Simulation summary

Q: What does DFT (r2SCAN) give for Ca3CuRhO6 (space group C2/c) (remark: may be too low, without LO-TO splitting)?
A: The largest phonon frequency in the Brillouin zone is 642 1/cm.